Simulation summary

| Compound | System | Theory | Remark | Result |
|---|---|---|---|---|
| In2O3 with an amorphous structure | O atom (bonded to 3 In; 3.22 Å from the defect) at interstitial H (charge +1; as a hydroxyl; nearest metals In at 2.5 Å, In at 2.6 Å, In at 2.9 Å, In at 3.1 Å and In at 3.3 Å) | HSE06 on r2SCAN geometries | such values missed their lab check; a learned potential made the glass; the structure isn't a minimum in HSE06 | quadrupole coupling C_Q of ¹⁷O 5.51 MHz |
| In-Ga-Zn oxide (amorphous, 4:2:3 metal atomic ratio) | O atom (bonded to 1 In and 2 Zn; to 1 In, 1 Ga and 2 Zn without the defect; 2.80 Å from the defect) at an O vacancy holding one H (charge +1; as H on metal; the missing O was bonded to 1 In, 1 Ga and 1 Zn; nearest metals Ga at 1.9 Å, Zn at 2.3 Å, In at 2.6 Å, Zn at 3.0 Å and In at 3.5 Å) | LAK on r2SCAN geometries | such values missed their lab check; a learned potential made the glass | quadrupole coupling C_Q of ¹⁷O 3.36 MHz |
| amorphous In-Ga-Zn oxide (In:Ga:Zn = 1:3:2) | O atom (bonded to 1 Ga and 2 Zn at 1.80 to 2.00 Å), defect-free, quenched sample 4 | HSE06 on r2SCAN geometries | such values missed their lab check; a learned potential made the glass | quadrupole coupling C_Q of ¹⁷O 5.36 MHz |
| In-Ga-Zn oxide (amorphous, 10:1:1 metal atomic ratio) | O atom (bonded to 3 In; 3.72 Å from the defect) at interstitial H (charge -1; as H on metal; nearest metals In at 1.8 Å, In at 1.8 Å, In at 3.2 Å, In at 3.3 Å and In at 3.5 Å) | HSE06 on r2SCAN geometries | such values missed their lab check; a learned potential made the glass; usually not the lowest form at this charge; includes a lasting rearrangement of the glass | quadrupole coupling C_Q of ¹⁷O 5.68 MHz |
| In-Ga-Zn oxide (amorphous, 2:2:1 metal atomic ratio) | O atom (bonded to 2 In and 2 Ga at 1.88 to 2.45 Å), defect-free, melt-quenched sample 6 | r2SCAN with semicore states | such values missed their lab check; a learned potential made the glass | quadrupole coupling C_Q of ¹⁷O 4.44 MHz |
| low-density non-crystalline InGaZnO4 (mass density 5.53 g/cm³) | O atom (bonded to 1 Ga and 3 Zn at 1.93 to 2.01 Å), defect-free, melt-quenched sample 5 | HSE06 on r2SCAN geometries | such values missed their lab check; a learned potential made the glass | quadrupole coupling C_Q of ¹⁷O 2.34 MHz |
| In-Ga-Zn oxide (amorphous, 2:3:1 metal atomic ratio) | O atom (bonded to 1 In and 2 Ga at 1.81 to 2.16 Å), defect-free, melt-quenched sample 2 | HSE06 on r2SCAN geometries | such values missed their lab check; a learned potential made the glass | quadrupole coupling C_Q of ¹⁷O 4.36 MHz |
| In-Ga-Zn oxide (amorphous, 5:1:6 metal atomic ratio) | O atom (bonded to 2 In and 2 Zn at 1.94 to 2.42 Å), defect-free, melt-quenched sample 3 | LAK on r2SCAN geometries | such values missed their lab check; a learned potential made the glass | quadrupole coupling C_Q of ¹⁷O -2.56 MHz |
| amorphous In-Ga-Zn oxide (In:Ga:Zn = 2:1:1) | O atom (bonded to 1 In, 1 Ga and 1 Zn at 1.80 to 2.12 Å), defect-free, quenched sample 6 | LAK on r2SCAN geometries | such values missed their lab check; a learned potential made the glass | quadrupole coupling C_Q of ¹⁷O 4.79 MHz |
| amorphous In-Ga-Zn oxide (In:Ga:Zn = 5:1:3) | O atom (bonded to 3 In and 1 Zn; 2.88 Å from the defect) at an O vacancy (charge +2; the missing O was bonded to 3 In and 1 Zn; nearest metals Zn at 2.1 Å, In at 2.5 Å, In at 2.8 Å, In at 2.9 Å and Zn at 3.2 Å) | HSE06 on r2SCAN geometries | such values missed their lab check; a learned potential made the glass; includes a lasting rearrangement of the glass | quadrupole coupling C_Q of ¹⁷O -3.34 MHz |
| amorphous Ga2O3 | O atom (bonded to 3 Ga at 1.88 to 1.90 Å) (the 3rd highest in coupling of 3 such), defect-free, quenched sample 1 | HSE06 on r2SCAN geometries | such values missed their lab check; a learned potential made the glass; the sign means little, as η is near 1 | quadrupole coupling C_Q of ¹⁷O -3.45 MHz |
| amorphous GaZnO_x (Ga/Zn = 5/1) | O atom (bonded to 3 Ga; 3.53 Å from the defect) at interstitial H (charge +1; as a hydroxyl; nearest metals Ga at 2.3 Å, Ga at 2.4 Å, Ga at 2.5 Å, Ga at 2.5 Å and Ga at 3.1 Å) | LAK on r2SCAN geometries | such values missed their lab check; a learned potential made the glass | quadrupole coupling C_Q of ¹⁷O -4.75 MHz |
| In-Ga-Zn oxide (amorphous, 1:2:1 metal atomic ratio) | O atom (bonded to 2 In and 1 Ga; to 1 In, 1 Ga and 1 Zn without the defect; 2.47 Å from the defect) at interstitial H (charge -1; as a hydroxyl; nearest metals In at 2.6 Å, Ga at 2.6 Å, In at 2.6 Å, Ga at 2.9 Å and Ga at 3.3 Å) | LAK on r2SCAN geometries | such values missed their lab check; a learned potential made the glass; metals trap two of the electrons, and in HSE06 such forms are almost never as stable as charge +1; includes a lasting rearrangement of the glass | quadrupole coupling C_Q of ¹⁷O -3.17 MHz |
| amorphous InZnO_x (In/Zn = 1/2) | O atom (bonded to 1 In and 3 Zn; 3.59 Å from the defect) at an O vacancy holding two H (charge +2; as one H on metal and a hydroxyl; the missing O was bonded to 2 In and 2 Zn; nearest metals Zn at 2.0 Å, In at 2.1 Å, In at 2.6 Å, Zn at 3.0 Å and Zn at 3.0 Å) | LAK on r2SCAN geometries | such values missed their lab check; a learned potential made the glass | quadrupole coupling C_Q of ¹⁷O 1.93 MHz |
| amorphous In-Ga-Zn oxide (In:Ga:Zn = 1:1:4) | O atom (bonded to 1 Ga and 2 Zn; 1.90 Å from the defect) at interstitial H (charge +1; as a hydroxyl; nearest metals Zn at 2.5 Å, Zn at 2.5 Å, Zn at 2.6 Å, Zn at 2.7 Å and Ga at 3.2 Å) | LAK on r2SCAN geometries | such values missed their lab check; a learned potential made the glass | quadrupole coupling C_Q of ¹⁷O 2.64 MHz |
| amorphous InZnO_x (In/Zn = 2/1) | O atom (bonded to 4 In; 2.67 Å from the defect) at an O vacancy (charge 0; the missing O was bonded to 3 In; nearest metals In at 1.7 Å, In at 1.8 Å, In at 2.8 Å, In at 3.3 Å and In at 3.7 Å) | LAK on r2SCAN geometries | such values missed their lab check; a learned potential made the glass; the sign means little, as η is near 1 | quadrupole coupling C_Q of ¹⁷O 1.44 MHz |
| amorphous In-Ga-Zn oxide (In:Ga:Zn = 1:3:6) | O atom (bonded to 1 Ga and 3 Zn at 1.83 to 2.48 Å), defect-free, quenched sample 1 | LAK on r2SCAN geometries | such values missed their lab check; a learned potential made the glass | quadrupole coupling C_Q of ¹⁷O 3.49 MHz |
| amorphous InGaO_x (In/Ga = 1/1) | O atom (bonded to 3 In and 1 Ga; 2.90 Å from the defect) at an O vacancy holding one H (charge +1; as H on metal; the missing O was bonded to 3 In and 1 Ga; nearest metals Ga at 1.9 Å, In at 2.2 Å, In at 2.5 Å, In at 2.8 Å and In at 3.2 Å) | HSE06 on r2SCAN geometries | such values missed their lab check; a learned potential made the glass | quadrupole coupling C_Q of ¹⁷O 2.03 MHz |
| amorphous InZnO_x (In/Zn = 1/3) | O atom (bonded to 1 In and 3 Zn; 2.46 Å from the defect) at an O vacancy holding two H (charge 0; as two H on metals; the missing O was bonded to 3 In and 1 Zn; nearest metals In at 2.1 Å, Zn at 2.1 Å, In at 2.2 Å, In at 2.6 Å and Zn at 2.9 Å) | LAK on r2SCAN geometries | such values missed their lab check; a learned potential made the glass | quadrupole coupling C_Q of ¹⁷O 1.65 MHz |
| In-Ga-Zn oxide (amorphous, 4:1:1 metal atomic ratio) | O atom (bonded to 2 In and 1 Ga at 1.81 to 2.15 Å), defect-free, melt-quenched sample 2 | r2SCAN with semicore states | such values missed their lab check; a learned potential made the glass | quadrupole coupling C_Q of ¹⁷O 5.82 MHz |
| amorphous InGaO_x (In/Ga = 3/1) | O atom (bonded to 1 In and 2 Ga at 1.85 to 2.19 Å), defect-free, melt-quenched sample 4 | r2SCAN with semicore states | such values missed their lab check; a learned potential made the glass | quadrupole coupling C_Q of ¹⁷O -4.86 MHz |
| In-Ga-Zn oxide (amorphous, 3:1:2 metal atomic ratio) | O atom (bonded to 2 In, 1 Ga and 1 Zn at 1.90 to 2.31 Å), defect-free, melt-quenched sample 5 | r2SCAN with semicore states | such values missed their lab check; a learned potential made the glass | quadrupole coupling C_Q of ¹⁷O -3.22 MHz |
| amorphous In-Ga-Zn oxide (In:Ga:Zn = 2:1:3) | O atom (bonded to 1 In and 3 Zn; 3.18 Å from the defect) at an O vacancy (charge 0; the missing O was bonded to 1 In, 1 Ga and 2 Zn; nearest metals Ga at 1.7 Å, In at 1.9 Å, Zn at 2.0 Å, Zn at 2.6 Å and Ga at 2.8 Å) | r2SCAN | such values missed their lab check; a learned potential made the glass; it may ionize in a larger cell | quadrupole coupling C_Q of ¹⁷O 2.87 MHz; field-gradient asymmetry η 0.42 |
| amorphous In-Ga oxide (In:Ga = 1:5) | O atom (bonded to 3 Ga at 1.82 to 1.97 Å) (the higher in coupling of 2 such), defect-free, quenched sample 2 | HSE06 on r2SCAN geometries | such values missed their lab check; a learned potential made the glass | quadrupole coupling C_Q of ¹⁷O 5.95 MHz |
| In-Ga-Zn oxide (amorphous, 1:1:2 metal atomic ratio) | O atom (bonded to 2 In and 2 Zn at 1.99 to 2.12 Å), defect-free, melt-quenched sample 6 | HSE06 on r2SCAN geometries | such values missed their lab check; a learned potential made the glass | quadrupole coupling C_Q of ¹⁷O -1.27 MHz |
| amorphous InGaO_x (In/Ga = 1/2) | O atom (bonded to 2 In and 1 Ga; 2.60 Å from the defect) at interstitial H (charge -1; as H on metal; nearest metals In at 1.9 Å, In at 1.9 Å, Ga at 2.7 Å, Ga at 2.8 Å and Ga at 3.3 Å) | HSE06 on r2SCAN geometries | such values missed their lab check; a learned potential made the glass; usually not the lowest form at this charge | quadrupole coupling C_Q of ¹⁷O 5.85 MHz |
| In-Ga-Zn oxide (amorphous, 3:1:1 metal atomic ratio) | O atom (bonded to 2 In and 2 Ga; 3.75 Å from the defect) at interstitial H (charge -1; as a hydroxyl; nearest metals In at 2.7 Å, In at 2.7 Å, In at 3.0 Å, In at 3.3 Å and In at 3.5 Å) | HSE06 on r2SCAN geometries | such values missed their lab check; a learned potential made the glass; it may ionize in a larger cell; metals trap two of the electrons, and in HSE06 such forms are almost never as stable as charge +1 | quadrupole coupling C_Q of ¹⁷O 2.16 MHz |